formula & symmetry & system & method & remark & WF [eV] \\
\hline
monoclinic Ba8 Pd2 Pt3(110) surface & C2/m, No. 12 & film thickness 7.6 Å & r2SCAN+rVV10+SOC & doubtful: the differences between the cells may be largely numerical noise or rounding & 2.33 \\
monoclinic Ni2 Pt2 W1(110) surface & C2/m, No. 12 & film thickness 9.5 Å & BEEF-vdW & - & 5.22 \\
orthorhombic Al2 Co1 Y1(001) surface & Cmcm, No. 63 & film thickness 7.0 Å & r²SCAN & - & 4.01 \\
β-HCoO$_2$(10$\bar{1}$0) surface & - & film thickness 4.1 Å & r²SCAN & - & 6.38 \\
Al1 La6 Sb2 & - & (10$\bar{1}$0) surface slab, slab thickness of about 7 Å, surface indexed in the ordered cell & EV93 & - & 2.42 \\
Mo1 Si1 Ta1 & - & (010) surface slab, thickness ≈ 12 Å, indexed as {100} in the underlying tetragonal cell, V substituted for the outermost Ta & HSE & doubtful & 3.77 \\
trigonal Au1 In1 Pd2 Sn2(11$\bar{2}$0) surface & P$\bar{3}$m1, No. 164 & film thickness 9.1 Å & r²SCAN & - & 4.63 \\
rhombohedral Ir2 Ni3(10$\bar{1}$1) surface & R$\bar{3}$m, No. 166 & film thickness 6.8 Å & DFT-LDA & - & 4.85 \\
orthorhombic Ga1 Ru2 V2(110) surface & Cmcm, No. 63 & film thickness 11.9 Å & r2SCAN+SOC & - & 3.78 \\
HfTa4C5 & I4/m & (001) surface, 8.9 Å film & GGA-PBEsol & - & 3.55 \\
tetragonal Ca1 Cu2 Mg2(100) surface & I4/mmm, No. 139 & film thickness 4.2 Å & r2SCAN+D3(BJ)-ATM & doubtful & 3.33 \\
trigonal Ag1 Cu4 Ni1(10$\bar{1}$0) surface & P$\bar{3}$m1, No. 164 & film thickness 9.0 Å & vdW-DF-C09 & - & 4.66 \\